In2Mn2O7 in Fd-3m (no spin) was studied in SCAN (remark: doubtful: it includes the strain energy of another functional's geometry), where its energy difference ΔE with respect to the ferromagnetically initialised state equals 2429 meV per Mn atom. Mn<sub>6</sub>InSb in P-6m2, no. 187 (spin-unpolarized) was studied in WC (remark: doubtful: it includes the strain energy of another functional's geometry), where its energy difference ΔE with respect to the ferromagnetically initialised state equals 294.1 meV per Mn atom. Within TPSS, Mn<sub>2</sub>PCl in P3m1, no. 156 (AFM, alternating (11-20) planes) (remark: doubtful: it includes the strain energy of another functional's geometry) is found to have an energy difference ΔE with respect to the ferromagnetically initialised state of 73.54 meV per Mn atom. Within vdW-DF-C09, K<sub>6</sub>MnO<sub>4</sub> in P6<sub>3</sub>mc, no. 186 (AFM, alternating (0001) planes) (remark: doubtful: it includes the strain energy of another functional's geometry) is found to have an energy difference ΔE with respect to the ferromagnetically initialised state of 3.39 meV per Mn atom. Within LDA, C15 ZrMn<sub>2</sub> (AFM, alternating (001) planes) (remark: doubtful: it includes the strain energy of another functional's geometry) is found to have an energy difference ΔE with respect to the ferromagnetically initialised state of 52.60 meV per Mn atom. CaMn<sub>2</sub>P<sub>2</sub> in P-3m1, no. 164 (AFM, alternating (11-20) planes) was studied in PBE (remark: doubtful: it includes the strain energy of another functional's geometry), where its energy difference ΔE with respect to the ferromagnetically initialised state equals 52.56 meV per Mn atom. Within PBE, antiperovskite Mn3PdN in Pm-3m (spins alternating (111) planes) is found to have an energy difference ΔE with respect to the ferromagnetically initialised state of 14.08 meV per Mn atom. Within AM05, CdMn2O3 in C2/m (no spin) (remark: doubtful: it includes the strain energy of another functional's geometry) is found to have an energy difference ΔE with respect to the ferromagnetically initialised state of 443.5 meV per Mn atom. Mn<sub>2</sub>P in P-62m, no. 189 (spin-unpolarized) was studied in PBEsol, where its energy difference ΔE with respect to the ferromagnetically initialised state equals 75.01 meV per Mn atom. Within WC, Mn2Sb in P4/nmm (spins alternating (100) planes) (remark: doubtful: it includes the strain energy of another functional's geometry) is found to have an energy difference ΔE with respect to the ferromagnetically initialised state of -62.87 meV per Mn atom. Within revPBE, Mn3InC in Pm-3m (no spin) (remark: doubtful: it includes the strain energy of another functional's geometry) is found to have an energy difference ΔE with respect to the ferromagnetically initialised state of 230.8 meV per Mn atom. Within PBEsol+U, BaSrMn<sub>2</sub>O<sub>6</sub> in P-6m2, no. 187 (AFM, alternating (0001) planes) (remark: doubtful: it includes the strain energy of another functional's geometry) is found to have an energy difference ΔE with respect to the ferromagnetically initialised state of -100.1 meV per Mn atom. Within PBE, MgMn<sub>4</sub>O<sub>8</sub> in R-3m, no. 166 (spin-unpolarized) (remark: doubtful: it includes the strain energy of another functional's geometry) is found to have an energy difference ΔE with respect to the ferromagnetically initialised state of 902.4 meV per Mn atom. pyrochlore Y<sub>2</sub>Mn<sub>2</sub>O<sub>7</sub> (spin-unpolarized) was studied in PBE (remark: doubtful: it includes the strain energy of another functional's geometry), where its energy difference ΔE with respect to the ferromagnetically initialised state equals 1627 meV per Mn atom. Within HSE06, LaMnO<sub>3</sub> in R-3c, no. 167 (spin-unpolarized) (remark: doubtful: it includes the strain energy of another functional's geometry) is found to have an energy difference ΔE with respect to the ferromagnetically initialised state of 2574 meV per Mn atom. Within PBE, MnCdTe<sub>2</sub> in R3m, no. 160 (spin-unpolarized) is found to have an energy difference ΔE with respect to the ferromagnetically initialised state of 1809 meV per Mn atom. Within PBEsol, MnS<sub>2</sub> in Pa-3, no. 205 (spin-unpolarized) is found to have an energy difference ΔE with respect to the ferromagnetically initialised state of 211.1 meV per Mn atom. LiMnSnO<sub>4</sub> in Pmc2<sub>1</sub>, no. 26 (spin-unpolarized) was studied in revTPSS (remark: doubtful: it includes the strain energy of another functional's geometry), where its energy difference ΔE with respect to the ferromagnetically initialised state equals 1333 meV per Mn atom. Within PBE, cubic perovskite KMnF<sub>3</sub> (AFM, alternating (111) planes) (remark: doubtful: it includes the strain energy of another functional's geometry) is found to have an energy difference ΔE with respect to the ferromagnetically initialised state of -51.13 meV per Mn atom. Mn<sub>2</sub>SeTe in R3m, no. 160 (AFM, alternating (0001) planes) was studied in LDA (remark: doubtful: it includes the strain energy of another functional's geometry), where its energy difference ΔE with respect to the ferromagnetically initialised state equals -279.9 meV per Mn atom. Within r2SCAN, Mn<sub>2</sub>GaAl in Pmmm, no. 47 (AFM, alternating (001) planes) (remark: doubtful: it includes the strain energy of another functional's geometry) is found to have an energy difference ΔE with respect to the ferromagnetically initialised state of 185.2 meV per Mn atom. CsMn<sub>2</sub>P<sub>2</sub> in I4/mmm, no. 139 (AFM, alternating (100) planes) was studied in LDA (remark: doubtful: it includes the strain energy of another functional's geometry), where its energy difference ΔE with respect to the ferromagnetically initialised state equals 68.03 meV per Mn atom. MnB4 in Immm (spins alternating (001) planes) was studied in LDA (remark: doubtful: it includes the strain energy of another functional's geometry), where its energy difference ΔE with respect to the ferromagnetically initialised state equals -1.73 meV per Mn atom. Within PBE+U, rhodochrosite (manganese(II) carbonate) in R-3c, rhombohedral (alternating spin-up and spin-down (0001) planes) (remark: doubtful: it includes the strain energy of another functional's geometry) is found to have an energy difference ΔE with respect to the ferromagnetically initialised state of -6.82 meV per Mn atom.